DFT results

When the gas-phase dissociative ionization e⁻ + La(iPrCp) → La + iPrCp⁺ (rearranged) + 2 e⁻ is calculated with ωB97M-V//ωB97X-D3(BJ) (remark: not checked against measurements; a ground state's spin is unsure; spin-contaminated; an atom's spin-orbit lowering may be too small), the thermochemical onset at 0 K is 11.08 eV.
When a vacancy–O defect pair (V$_\text{Si}$–O$_\text{C}$) in 4H-silicon carbide (4H polytype, charge +1, spin 3/2, on the hexagonal site of C and the quasi-cubic site of Si, about Cs symmetry, nucleus: Si with 4 C at 1.83 to 1.89 Å, 1.83 Å from the atom with the most spin, mean of 2 alike) is calculated with PBEsol on HSE06 geometries (remark: a state with opposed spins is lower; not HSE06's ground state), the N↑ − N↓ in the atom's Voronoi cell is 0.014 electrons.
We ran B2GP-PLYP-D3(BJ)//ωB97X-D3(BJ) on the reaction SnCl(NH$_{2}$)$_{3}$(g) + e⁻ → Sn(NH$_{2}$)$_{3}$⁺(g) + Cl(g) + 2e⁻ (remark: not checked against measurements; a structure keeps a stray imaginary mode) and found that its thermochemical onset at 0 K is 10.45 eV.
When cubic In$_{2}$LiPt in Fm-3m, #225 (r2SCAN-optimized geometry) is calculated with LAK + Boltzmann transport with a constant mean free path (remark: the same calculation in r2SCAN missed its lab check), the weak-field ordinary Hall coefficient at 295 K is 2.49 ×10⁻¹⁰ m³/C.
When the reaction Cu* + 2 Cl* + en(g) → Cu vacancy + CuCl2(en)(g) (en = ethylenediamine) at a top Cu atom (originally bonded to 4 Cl) on CuCl2(001) (1.67 nm² cell) is calculated with HSE06-D3(BJ)//r2SCAN+rVV10 (remark: not checked against measurements; a lower magnetic state may exist; its electronic state is in doubt), the net reaction energy per atom removed is 1.79 eV.
We ran r2SCAN+rVV10 on a 5-atom Rh cluster on graphene (lowest form found, unreacted with the surface) (remark: this method missed its lab check) and found that its cluster binding energy per atom vs. separated adatoms on the surface (positive = bound) is 1.67 eV, its adatom detachment energy (one atom, final state an isolated adatom) is 2.29 eV, its E/atom above the bulk metal is 2.71 eV, its energy released per atom on forming the adsorbed cluster from free gas-phase atoms (positive if exothermic) is 3.07 eV and its splitting energy into 3-atom + 2-atom adsorbed clusters is 3.61 eV.
We ran r2SCAN+rVV10 on acetylacetone (enol) adsorbed on chlorinated rutile TiO2(110), with 2.6 terminal Cl and 2.6 bridging Cl per nm² (molecular adsorbate, areal density 0.87 nm⁻²) and found that its slab deformation energy is 0.94 eV, its adsorbate distortion energy is 0.99 eV, its interaction energy of the deformed adsorbate and surface is -3.54 eV and its E$_{ads}$,nl (nonlocal dispersion part of the adsorption energy) is -0.60 eV.
When fluorine substituting for oxygen in amorphous indium gallium zinc oxide (In:Ga:Zn = 3:1:1) (local environment of the original O: three Zn–O bonds (1.96, 2.06, 2.14 Å), one In–O bond (2.08 Å)) is calculated with HSE06 (relaxed in HSE06) (remark: a learned potential made the glass; not checked against measurements; one site in one model), the reaction energy E$_{r}$ for occupying the vacant O site from ½F$_{2}$ (charge state going from 0 to +1, electron chemical potential at the CBM, negative if downhill) is -4.36 eV and the reaction energy E$_{r}$ for occupying the vacant O site from ½F$_{2}$ (charge state going from +2 to +1, electron chemical potential at the CBM, negative if downhill) is -4.35 eV.
When Ir_1 on Mo(211) is calculated with transition-state theory on PBEsol with r2SCAN+rVV10's prefactor (remark: the same calculation in r2SCAN+rVV10 missed its lab check on barriers; the prefactor is assumed, and may be tenfold off), the Γ$_{ex}$ per path for adatom exchange with a surface atom at 25 °C is 2.8e-11 s⁻¹, the Γ$_{ex}$ per path for adatom exchange with a surface atom at 100 °C is 1.1e-06 s⁻¹, the Γ$_{ex}$ per path for adatom exchange with a surface atom at 250 °C is 0.18 s⁻¹ and the Γ$_{ex}$ per path for adatom exchange with a surface atom at 400 °C is 140 s⁻¹.
We ran r2SCAN+rVV10 on a freestanding ZrO$_{2}$ membrane with (111) faces and 5 cation layers, derived from the polar oIII polymorph (Pca2_1) (polar c axis, coverage of 3 HCl per 46 Å² on each face) (remark: not checked against measurements; it may have no barrier to the lower form; sensitive to the arrangement of H; only metastable; the k-mesh can miss a band edge) and found that its ionisation energy of the positively polarised face is 5.99 eV, its IP on the negative side of the polarization is 8.00 eV, its EA of the positively polarized surface is 3.58 eV, its EA (negative polar face) is 5.59 eV and its calculated VBM–CBM gap (counting any surface states) is 2.41 eV.
When electron-attachment-induced CF$_{3}$ loss from gas-phase B(CF$_{3}$)$_{3}$ giving B(CF$_{3}$)$_{2}$⁻ is calculated with B2GP-PLYP-D3(BJ)//ωB97X-D3(BJ) (remark: not checked against measurements; a ground state's spin is unsure), the thermochemical onset at 0 K is 2.15 eV.
When a H–H defect pair (H$_\text{i}$–H$_\text{i}$) in MgO (magnesia) (charge +1, spin 1/2, about D2h symmetry, nucleus: Mg with 6 O at 2.06 to 2.14 Å and 1 H at 2.31 Å, 2.14 Å from the atom with the most spin, mean of 4 alike) is calculated with HSE06 hybrid DFT (remark: this charge is never the stable one), the ²⁵Mg quadrupolar coupling constant C$_{Q}$ is 1.63 MHz, the nuclear quadrupole coupling asymmetry η is 0.17 and the N↑ − N↓ in the atom's Voronoi cell is -0.002 electrons.
When a C atom (bonded to 3 H and Si; one of 2 alike) of gaseous dimethylsilane (SiH2Me2) (molecule in vacuo) is calculated with r2SCAN on r2SCAN+rVV10 geometries, the Bader effective charge of carbon in the ground state is -0.76 e and the C Bader charge (core-hole state, incl. hole charge) is -1.40 e.
We ran DFT (PBEsol) on the band of the symmetric N-H stretch of weakly hydrogen-bonded NH2 bonded to Si (2 modes per cell) at the reacting site after the step N-H* + Hf(MeCp)2Me(OMe) → N-Hf(MeCp)2(OMe)* + CH4 on β-Si$_{3}$N$_{4}$(0001) covered with NH$_{2}$ (6.0 nm⁻²) and NH (6.0 nm⁻²) (in-plane cell area of 1.5 nm²) (remark: the product may have lower forms) and found that its avg. bond length (stretching bonds) is 1.024 Å.
We ran r2SCAN+rVV10 on single Cs atom on free-standing ML 1H-WSe$_{2}$ with one empty Se column (at its landing site) and found that its net Bader charge of Cs is 0.86 e, its local magnetic moment on the Cs atom from Hirshfeld partitioning is 0.01 μ_B, its total magnetization is 1 μ_B, its minimum Cs–Se separation is 3.79 Å and its minimum Cs–W separation is 4.07 Å.
We ran r2SCAN meta-GGA on an As interstitial in Si (silicon) (total magnetic moment 0 μB for q = +1 and 1 μB for q = 0) (remark: such energies were too low in their lab check) and found that its vertical transition energy for radiative electron capture, initial charge state +1 is 0.36 eV and its vertical photoionization energy for hole emission from charge state +1 is 0.41 eV.